Computed values

formula & space group & functional & CBM effective mass [m_e] & measured \\
\hline
KNpH2Cl8 & No. 2 & r²SCAN+rVV10 & 32.00 & - \\
Cr4OF11 & No. 5 & r²SCAN+U & 27.00 & - \\
zinc-blende BP & No. 216 & DFT (r2SCAN) & 0.32 & electron mass 0.67 m_e (zincblende, 300 K) \\
CsCuICl6 & No. 1 & r²SCAN+rVV10 & 19.00 & - \\